First-principles data

orthorhombic CaZn2O3 in Cmc2_1, No. 36
functional: PET-MAD, harmonic, on a structure that the potential relaxed and DFT didn't
lowest optical phonon at Γ (negative if imaginary) by a learned potential: 105 cm⁻¹
highest phonon at Γ without the LO shift by a learned potential: 557 cm⁻¹
lowest phonon among the waves that double the cell (negative if imaginary) by a learned potential: 48 cm⁻¹
most imaginary phonon (negative, or 0 if there is none) by a learned potential: 0 cm⁻¹
top of the phonon spectrum by a learned potential: 591 cm⁻¹
mean phonon frequency by a learned potential: 308 cm⁻¹

monoclinic Cr6C in C2/m, No. 12
functional: PET-OMat, harmonic, on a structure that the potential relaxed and DFT didn't
lowest optical phonon at Γ (negative if imaginary) by a learned potential: 20 cm⁻¹
highest phonon at Γ without the LO shift by a learned potential: 710 cm⁻¹
lowest phonon among the waves that double the cell (negative if imaginary) by a learned potential: 10 cm⁻¹
most imaginary phonon (negative, or 0 if there is none) by a learned potential: 0 cm⁻¹
top of the phonon spectrum by a learned potential: 736 cm⁻¹
mean phonon frequency by a learned potential: 296 cm⁻¹

orthorhombic Ca3O2 in Cmcm, No. 63
functional: PET-MAD, harmonic, on a structure that the potential relaxed and DFT didn't
lowest optical phonon at Γ (negative if imaginary) by a learned potential: 16 cm⁻¹
highest phonon at Γ without the LO shift by a learned potential: 537 cm⁻¹
lowest phonon among the waves that double the cell (negative if imaginary) by a learned potential: -58 cm⁻¹
most imaginary phonon (negative, or 0 if there is none) by a learned potential: -58 cm⁻¹
top of the phonon spectrum by a learned potential: 537 cm⁻¹

orthorhombic Nb5B3 in Amm2, No. 38
functional: a learned potential, harmonic, on a structure that the potential relaxed and DFT didn't
lowest optical phonon at Γ (negative if imaginary) by a learned potential: 33 cm⁻¹
highest phonon at Γ without the LO shift by a learned potential: 660 cm⁻¹
lowest phonon among the waves that double the cell (negative if imaginary) by a learned potential: 16 cm⁻¹
most imaginary phonon (negative, or 0 if there is none) by a learned potential: 0 cm⁻¹
top of the phonon spectrum by a learned potential: 660 cm⁻¹
mean phonon frequency by a learned potential: 334 cm⁻¹